Computed values

An aluminum-on-germanium substitution next to the hydrogen interstitial (Al$_\text{Ge}$–H$_\text{i}$) in rutile GeO$_{2}$ (charge 0, C1 symmetry, local vibrational mode: the 3rd highest of 4, a bend or wag of H across its bond to O) was studied in r2SCAN meta-GGA (remark: may lie within the host's longitudinal optical band), where its KE(defect H)/KE(mode) equals 0.75, its fraction of the mode's kinetic energy on one O atom 0.98 Å from the defect H atom equals 0.09 and its angle between the c axis and the displacement of the defect H atom equals 6 °.
B on Ga's site next to O on N's site in wurtzite GaN (space group P63mc) (charge +1, Cs symmetry, local vibrational mode: the 4th highest of 10, in a phonon gap) was studied in r2SCAN meta-GGA, where its KE(defect O)/KE(mode) equals 0.49, its kinetic energy distribution (KED) fraction for one gallium atom 1.93 Å from the defect's oxygen equals 0.04 and its angle between the c axis and the displacement of the defect O atom equals 21 °.
An oxygen-on-sulfur substitution next to a titanium-on-molybdenum substitution (O$_\text{S}$–Ti$_\text{Mo}$) in 2H-MoS$_{2}$ (space group #194) (2H polytype, at the measured lattice, charge -1, Cs symmetry, local vibrational mode: the highest of 3) was studied in r2SCAN meta-GGA, where its KE(defect O)/KE(mode) equals 0.82, its kinetic energy fraction of the mode localized on a S atom near the defect equals 0.05, its kinetic energy fraction of the mode localized on the larger contributor of the 2 Mo neighbors at 2.05 Å from the defect O equals 0.04, its lesser of the fractional contributions to the mode kinetic energy from the 2 Mo neighbours 2.05 Å away from the O of the defect equals 0.04, its kinetic energy distribution (KED) fraction for one titanium atom 2.00 Å from the defect's oxygen equals 0.03 and its angle between the c axis and the displacement of the defect O atom equals 11 °.
A fluorine-on-oxygen substitution next to the hydrogen interstitial (F$_\text{O}$–H$_\text{i}$) in alpha-SnO (space group #129) (charge +2, C1 symmetry, local vibrational mode: the 2nd highest of 3, a bend or wag of H across its bond to O) was studied in r2SCAN meta-GGA, where its KE(defect H)/KE(mode) equals 0.98 and its angle between the c axis and the displacement of the defect H atom equals 81 °.
Within r2SCAN meta-GGA, a carbon-on-oxygen substitution next to the hydrogen interstitial (C$_\text{O}$–H$_\text{i}$) in polar orthorhombic HfO$_{2}$ (space group #29) (charge +3, at a 3-fold site of O, C1 symmetry, local vibrational mode: the 5th highest of 5, mainly a stretch of O-C) is found to have a KE(defect C)/KE(mode) of 0.61, a fraction of the mode's kinetic energy on one O atom 1.46 Å from the defect C atom of 0.26, a fraction of the mode's kinetic energy on one O atom 1.44 Å from the defect C atom of 0.06 and a KE(defect H)/KE(mode) of 0.03.
Within r2SCAN meta-GGA, N on P's site next to a vacancy of P in zinc-blende GaP (space group F-43m) (charge +3, Cs symmetry, local vibrational mode: the highest of 3, mainly a stretch of Ga-N) is found to have a KE(defect N)/KE(mode) of 0.91, a kinetic energy distribution (KED) fraction for one gallium atom 1.95 Å from the defect's nitrogen of 0.07 and an angular deviation from ⟨111⟩ of the motion of the nitrogen atom in the defect of 21 °.
Within r2SCAN meta-GGA, a nitrogen-on-selenium substitution (N$_\text{Se}$) in 2H-WSe$_{2}$ (2H polytype, at the measured lattice, charge 0, C3v symmetry, local vibrational mode: the highest of 3) is found to have a KE(defect N)/KE(mode) of 0.94 and an angle between the c axis and the displacement of the defect N atom of 10 °.
A nitrogen-on-oxygen substitution next to a missing yttrium atom (N$_\text{O}$–V$_\text{Y}$) in cubic Y$_{2}$O$_{3}$ (space group #206) (charge +4, C1 symmetry, local vibrational mode: the 6th highest of 6, mostly of atoms other than the defect's N) was studied in r2SCAN meta-GGA, where its fraction of the mode's kinetic energy on one O atom 1.26 Å from the defect N atom equals 0.37, its fraction of the mode's kinetic energy on one O atom 1.24 Å from the defect N atom equals 0.34, its fraction of the mode's kinetic energy on one O atom 1.27 Å from the defect N atom equals 0.22 and its KE(defect N)/KE(mode) equals 0.07.